FePbGeTaO6 (F-43m) by r²SCAN (remark: doubtful: it includes the strain energy of another functional's geometry) -> FePb2TaO6–FeGe2TaO6 mixing energy (Fm-3m endmembers as reference) -43.89 meV per atom